We ran hybrid DFT (HSE06) on interstitial F next to interstitial O in diamond cubic Si in Fd-3m (net spin 1 μB at charge 0 and 0 μB at charge -1, in a metastable form at charge -1) (remark: one charge is never the lowest (negative U); one charge would lose its carrier to a band) and found that its charge-state transition level (-/0) referenced to the VBM is 1.19 eV and its charge-state transition level (-/0) under the CBM is -0.05 eV. When C on Al's site in α-Al2O3 in R-3c (net spin 1 μB at charge -2 and 2 μB at charge -3) is calculated with hybrid DFT (HSE06) (remark: one charge is never the lowest (negative U); the spin is unsure), the charge-state transition level (3-/2-) referenced to the VBM is 5.94 eV and the charge-state transition level (3-/2-) under the CBM is 2.18 eV. When OH on S's site in free-standing monolayer SnS (puckered) is calculated with hybrid DFT (HSE06) (remark: one charge is never the lowest in HSE06 (negative U); such values missed their lab check), the charge-state transition level (0/+) referenced to the VBM is 1.61 eV, the charge-state transition level (0/+) under the CBM is 0.62 eV, the vacuum-referenced (+1/0) charge transition level is -3.60 eV, the charge-state transition level (-/0) referenced to the VBM is 1.53 eV, the charge-state transition level (-/0) under the CBM is 0.71 eV and the vacuum-referenced (0/-1) charge transition level is -3.69 eV. When interstitial Zn in amorphous Na2Si2O5 (most stable site in each amorphous cell, cell-averaged) is calculated with PBEsol on r2SCAN geometries (remark: not checked against measurements; a learned potential made the glass), the charge-state transition level (0/2+) referenced to the VBM is 2.48 eV. We ran DFT (r2SCAN) on interstitial Co in amorphous GeSe (most stable site in each amorphous cell, cell-averaged) (remark: not checked against measurements; a learned potential made the glass; charge or spin leaves the guest in some cells) and found that its charge-state transition level (+/2+) referenced to the VBM is 0.19 eV. When free-standing single layer of 1T-HfS2 with one adsorbed hafnium atom is calculated with dielectric-dependent range-separated hybrid r2SCAN (remark: such values missed their lab check), the charge-state transition level (-/0) referenced to the VBM is 2.36 eV, the charge-state transition level (-/0) under the CBM is 0.69 eV, the vacuum-referenced (0/-1) charge transition level is -5.13 eV, the charge-state transition level (2-/-) referenced to the VBM is 2.74 eV, the charge-state transition level (2-/-) under the CBM is 0.31 eV and the vacuum-referenced (-1/-2) charge transition level is -4.75 eV. We ran DD-RSH-CAM on Co on Hf's site in HfO2 in P42/nmc (remark: less sure for a partly filled d or f shell; this method missed its lab check) and found that its charge-state transition level (-/4+) referenced to the VBM is 2.15 eV, its charge-state transition level (-/4+) under the CBM is 5.20 eV, its charge-state transition level (2-/-) referenced to the VBM is 2.67 eV, its charge-state transition level (2-/-) under the CBM is 4.68 eV, its charge-state transition level (3-/2-) referenced to the VBM is 6.51 eV and its charge-state transition level (3-/2-) under the CBM is 0.84 eV. When an interstitial Fe atom (Fe(i)) in Pb2ZrTiO6 in R3m is calculated with hybrid DFT (HSE06) (remark: a lower state may be missing; less sure for a partly filled d or f shell; a charge may not be stable; the host's gap is unsure; this method missed its lab check), the charge-state transition level (4+/5+) referenced to the VBM is 0.23 eV, the charge-state transition level (4+/5+) under the CBM is 3.69 eV, the charge-state transition level (+/2+) referenced to the VBM is 3.00 eV, the charge-state transition level (+/2+) under the CBM is 0.92 eV, the charge-state transition level (0/+) referenced to the VBM is 3.14 eV and the charge-state transition level (0/+) under the CBM is 0.78 eV. We ran G₀W₀@r2SCAN + r2SCAN relaxation energies on an interstitial Au atom (Au(i)) in ordered Hf0.5Zr0.5O2 in P-1 (atomically ordered alloy) (remark: a lower state may be missing; spin-orbit coupling matters here, and is left out; less sure for a partly filled d or f shell; the carriers may be the host's own; the host's gap may be too narrow; not converged with the cell's size; not checked against measurements) and found that its charge-state transition level (-/+) referenced to the VBM is 3.79 eV. We ran r2SCAN+rVV10 + spin-orbit coupling on Zn on Sn's site beside a vacancy of S in free-standing monolayer 1T-SnS2 (remark: the same atoms are lower as another defect; one charge is never the lowest in HSE06 (negative U); an unsure charge correction; such values missed their lab check) and found that its charge-state transition level (+/2+) referenced to the VBM is 0.21 eV, its charge-state transition level (+/2+) under the CBM is 1.74 eV and its vacuum-referenced (+2/+1) charge transition level is -6.90 eV. When a defect pair of O incorporated on the C sublattice and Ge incorporated on the Si sublattice (OC–GeSi) in 4H-SiC (lowest formation energy configuration for each q) is calculated with hybrid DFT (HSE06) (remark: its two charges lie on unlike sites or axes; not checked against measurements), the charge-state transition level (0/+) referenced to the VBM is 2.18 eV, the pressure coefficient of the (+1/0) charge transition level with respect to the valence band edge is 9 meV/GPa and the d[EC − ε(+1/0)]/dP is -7 meV/GPa. When Cr-for-Mo substitution in a suspended 2H Janus MoSSe monolayer is calculated with r2SCAN+rVV10 (remark: such values missed their lab check), the charge-state transition level (0/+) referenced to the VBM is -0.24 eV, the charge-state transition level (0/+) under the CBM is 1.91 eV, the vacuum-referenced (+1/0) charge transition level is -6.12 eV, the charge-state transition level (-/0) referenced to the VBM is 1.53 eV, the charge-state transition level (-/0) under the CBM is 0.14 eV and the vacuum-referenced (0/-1) charge transition level is -4.35 eV. We ran r2SCAN+rVV10 with HSE06 band edges on Rh incorporated on the Ge sublattice (RhGe) in ordered GeSe0.25S0.75 in P-1 (ordered alloy, 2i site coordinated by 2 S and 1 Se, mean distance 2.48 Å) (remark: less sure for a partly filled d or f shell; a lower state may be missing; a charge may not be stable) and found that its charge-state transition level (2-/-) referenced to the VBM is 1.05 eV and its charge-state transition level (2-/-) under the CBM is 0.56 eV. When Sc_i in a-SiN:H ([H] = 20 at.%) (most stable site in each amorphous cell, cell-averaged) is calculated with HSE06 on r2SCAN geometries (remark: not checked against measurements; the glass is a bond-switching model; the guest binds to a flaw of the glass in some cells), the charge-state transition level (+/3+) referenced to the VBM is 1.43 eV and the charge-state transition level (0/+) referenced to the VBM is 3.66 eV. When a defect pair of an interstitial K atom and C incorporated on the O sublattice (K(i)–C(O)) in α-quartz SiO2 in P3221 (lowest formation energy configuration for each q) is calculated with DFT (r2SCAN) (remark: not checked against measurements), the charge-state transition level (-/0) referenced to the VBM is 3.38 eV, the pressure coefficient of the (0/-1) charge transition level with respect to the valence band edge is 1 meV/GPa and the d[EC − ε(0/-1)]/dP is 92 meV/GPa. We ran hybrid DFT (HSE06) on an interstitial vanadium atom in alpha-Ge (lowest formation energy configuration for each q) (remark: a doubtful electronic state) and found that its charge-state transition level (+/2+) referenced to the VBM is 0.33 eV, its pressure coefficient of the (+2/+1) charge transition level with respect to the valence band edge is -13 meV/GPa and its d[EC − ε(+2/+1)]/dP is 63 meV/GPa.